DFT results

MACE-MPA-0 (machine-learned potential) gives zinc-blende GaSb (+1.5% biaxial strain in the (001) plane) a softest optical mode frequency at q = 0 (negative if unstable) of 195.0 cm⁻¹.

r²SCAN predicts that MoSi2-type Al₂Os (+1.6% biaxial strain in the (001) plane, other dimensions held) has a softest optical mode frequency at q = 0 (negative if unstable) of 237.5 cm⁻¹.

PBEsol gives Mg3CdO4 [Pm-3m] (-2% biaxial strain in the (001) plane) a softest optical mode frequency at q = 0 (negative if unstable) of 106.2 cm⁻¹, a mean electronic dielectric constant ε∞ of 3.900, an orientationally averaged refractive index in the long-wavelength limit of 1.975 and a ne − no of 0.017.

PET-MAD-S 1.6 (machine-learned potential) predicts that tetragonal WSe₃ [P4/ncc] has a softest optical mode frequency at q = 0 (negative if unstable) of -43.26 cm⁻¹.

PBE+D3(BJ) predicts that hexagonal ordered W₀.₅Mo₀.₅O₂ [P-6m2] has a softest optical mode frequency at q = 0 (negative if unstable) of 24.05 cm⁻¹.

MACE-MPA-0 (machine-learned potential) gives monoclinic Zn₂SiMoO₇ [Cm] a softest optical mode frequency at q = 0 (negative if unstable) of -35.79 cm⁻¹.

PBE gives trigonal InLiTe₂ [P3m1] a softest optical mode frequency at q = 0 (negative if unstable) of 28.52 cm⁻¹.

PET-OMat-S+D3(BJ) (machine-learned potential) gives monoclinic NbBiCl₈ [C2/m] a softest optical mode frequency at q = 0 (negative if unstable) of 32.94 cm⁻¹.

PBEsol gives hexagonal ordered Hf₀.₅Zr₀.₅N [P-6m2] (-3.6% biaxial strain in the (0001) plane) a softest optical mode frequency at q = 0 (negative if unstable) of 170.8 cm⁻¹.

PET-MAD-S 1.6+D3(BJ) (machine-learned potential) gives hexagonal InS [P-6m2] (on the lattice of InSe) a softest optical mode frequency at q = 0 (negative if unstable) of 12.25 cm⁻¹.

MACE-MPA-0 (machine-learned potential) predicts that CuBiNb2O6 [Pmm2] has a softest optical mode frequency at q = 0 (negative if unstable) of -108.9 cm⁻¹.

GFN1-xTB (tight binding) predicts that a sheet of WMoSe4 (+1.6% uniaxial strain along a shortest lattice vector) has a softest optical mode frequency at q = 0 (negative if unstable) of 86.31 cm⁻¹.